Computed values

With r²SCAN+D3(BJ), we obtain for Zn incorporated on the Ga sublattice in orthorhombic AuGaSnZr in Pmmm, #47 (1/8 substitution) a density of states N(E) averaged over approximately EF ± 0.4 eV of 0.384 states/eV per atom.

With optB88-vdW, we obtain for Nb3Mo2CrC4N2 in C2/m (remark: not the ground state; doubtful) a density of states N(E) averaged over approximately EF ± 0.4 eV of 0.512 states/eV per atom.

With optB86b-vdW, we obtain for orthorhombic Cu₂NiPd₃Sn₂ in Pmmm, #47 a density of states N(E) averaged over approximately EF ± 0.4 eV of 0.495 states/eV per atom.

With PBEsol, we obtain for monoclinic CoNi₃Si₄Ti₄ in Pm, #6 a density of states N(E) averaged over approximately EF ± 0.4 eV of 0.660 states/eV per atom and an enthalpy of mixing ΔH_mix from the Pnma end members TiCoSi and TiNiSi of 3.849 meV atom⁻¹.

Calculations on Cu substituting for Ir (site 1 of 4) in Sc2HfIr9 in P4/mmm (1 in 18) with r²SCAN yield a density of states N(E) averaged over approximately EF ± 0.4 eV of 0.821 states/eV per atom.

Calculations on Ir incorporated on the Pt sublattice (site 1 of 5) in tetragonal PdPt₁₄W in P4/mmm, #123 (1/28 substitution) with rev-vdW-DF2 yield a density of states N(E) averaged over approximately EF ± 0.4 eV of 1.184 states/eV per atom.

Calculations on orthorhombic Al₄NiRh₂Ru in Amm2, #38 with SOGGA yield a density of states N(E) averaged over approximately EF ± 0.4 eV of 0.323 states/eV per atom.

With r²SCAN, we obtain for Ga incorporated on the Ru sublattice in tetragonal Al₃Ru₂ in I4/mmm, #139 (1/18 substitution) a density of states N(E) averaged over approximately EF ± 0.4 eV of 0.236 states/eV per atom.

Calculations on tetragonal Al₂STe in P4/mmm, #123 with r²SCAN-L yield a density of states N(E) averaged over approximately EF ± 0.4 eV of 0.344 states/eV per atom and an enthalpy of mixing ΔH_mix from the Fm3̄m end members AlTe and AlS of 97.61 meV atom⁻¹.

With mBEEF, we obtain for Si incorporated on the Al sublattice (site 2 of 3) in orthorhombic Al₆Mn (with 8.33% silicon) a density of states N(E) averaged over approximately EF ± 0.4 eV of 0.324 states/eV per atom.

Calculations on a neutral Ga-site vacancy (8-fold site) in hexagonal Au₆Ga₄Sr in P6̄m2, #187 (33-atom host supercell) with LDA yield a density of states N(E) averaged over approximately EF ± 0.4 eV of 0.351 states/eV per atom.

Calculations on Ga incorporated on the Zn sublattice in hexagonal BaNi₃Zn₂ in P6/mmm, #191 (with 25% gallium) with HSE06 yield a density of states N(E) averaged over approximately EF ± 0.4 eV of 0.341 states/eV per atom.

With optB86b-vdW, we obtain for ZrTi3N4 in Cmmm a density of states N(E) averaged over approximately EF ± 0.4 eV of 0.427 states/eV per atom.

Calculations on neutral antisite Bi on the Pd sublattice (11-fold site) in tetragonal AsBiPd₅ in P4/mmm, #123 (28-atom host supercell) with HSE06 yield a density of states N(E) averaged over approximately EF ± 0.4 eV of 0.411 states/eV per atom.

Calculations on Ta3Ag2 in Fmmm with rev-vdW-DF2 yield a density of states N(E) averaged over approximately EF ± 0.4 eV of 0.606 states/eV per atom.

With vdW-DF3-opt1, we obtain for tetragonal RhTi₂ in I4/mmm, #139 a density of states N(E) averaged over approximately EF ± 0.4 eV of 0.634 states/eV per atom.

With HSE06, we obtain for Cu incorporated on the Sn sublattice in D019 SnTi₃ in P6₃/mmc, #194 (1/6 substitution) a density of states N(E) averaged over approximately EF ± 0.4 eV of 0.639 states/eV per atom.

Calculations on a neutral N-site vacancy (site 3 of 3) in monoclinic C₂Hf₂N₃Zr₃ in Cm, #8 (30-atom host supercell) with PBEsol yield a density of states N(E) averaged over approximately EF ± 0.4 eV of 0.225 states/eV per atom.

With MS-PBEl, we obtain for cubic Ge₃La₄ in I4̄3d, #220 (remark: doubtful) a density of states N(E) averaged over approximately EF ± 0.4 eV of 0.484 states/eV per atom.

With PBEsol, we obtain for a neutral In-on-Al antisite (next to 6 In and 3 La) in LaInAl in P31m (27-atom cell) a density of states N(E) averaged over approximately EF ± 0.4 eV of 0.637 states/eV per atom.

Calculations on Nb incorporated on the Al sublattice in Heusler AlCo₂Ti (with 25% niobium) with WC yield a density of states N(E) averaged over approximately EF ± 0.4 eV of 0.830 states/eV per atom, a spin polarization ratio near the Fermi energy of 24.11 %, a total magnetization of the cell of 5.523 μB and a largest single-site spin moment (m_max) of 0.796 μB.

Calculations on W incorporated on the Zr sublattice (site 2 of 2) in tetragonal Rh₁₂ScZr₃ in P4/mmm, #123 (1/6 substitution) with PBEsol yield a density of states N(E) averaged over approximately EF ± 0.4 eV of 0.865 states/eV per atom.

Calculations on a neutral Fe-site vacancy in tetragonal FeO₆Sb₂ in P4₂/mnm, #136 (36-atom host supercell) with optPBE-vdW yield a density of states N(E) averaged over approximately EF ± 0.4 eV of 0.215 states/eV per atom, a spin polarization ratio near the Fermi energy of -40.06 %, a total magnetization of the cell of 11.05 μB and a largest single-site spin moment (m_max) of 3.872 μB.

With WC, we obtain for C incorporated on the B sublattice in orthorhombic BPd₂ in Pnnm, #58 (1/8 substitution) a density of states N(E) averaged over approximately EF ± 0.4 eV of 0.271 states/eV per atom.

With r²SCAN+D3(BJ)+SOC, we obtain for tetragonal GeLaZr in P4/nmm, #129 a density of states N(E) averaged over approximately EF ± 0.4 eV of 1.115 states/eV per atom.

Calculations on Sb incorporated on the Sn sublattice (site 2 of 2) in orthorhombic MoNbS₈Sn₂ in Pmm2, #25 (1/4 substitution) with optB88-vdW yield a density of states N(E) averaged over approximately EF ± 0.4 eV of 0.413 states/eV per atom.

With BEEF-vdW, we obtain for neutral antisite Ga on the S sublattice in tetragonal GaHfS in P4/nmm, #129 (24-atom host supercell) a density of states N(E) averaged over approximately EF ± 0.4 eV of 0.302 states/eV per atom.

Calculations on orthorhombic Al₃Ta₂Zn₃ in Pmmm, #47 with HISS yield a density of states N(E) averaged over approximately EF ± 0.4 eV of 0.229 states/eV per atom.

Calculations on Ba substituting for La in LaCo4Al in P-6m2 (1 in 6) with r²SCAN yield a density of states N(E) averaged over approximately EF ± 0.4 eV of 0.847 states/eV per atom, a spin polarization ratio near the Fermi energy of -47.78 %, a total magnetization of the cell of 32.25 μB and a largest single-site spin moment (m_max) of 1.845 μB.

With HISS, we obtain for Pt substituting for Au (site 2 of 3) in Au3Cu in C2/m (1 in 24) a density of states N(E) averaged over approximately EF ± 0.4 eV of 0.218 states/eV per atom.

With PBEsol, we obtain for neutral antisite Rh on the Cu sublattice (site 2 of 3) in rhombohedral Cu₅Rh₃ in R3̄m, #166 (32-atom host supercell) a density of states N(E) averaged over approximately EF ± 0.4 eV of 0.978 states/eV per atom.

Calculations on tetragonal CaGe₂NiRu in I4̄m2, #119 with HSE03 yield a density of states N(E) averaged over approximately EF ± 0.4 eV of 0.295 states/eV per atom.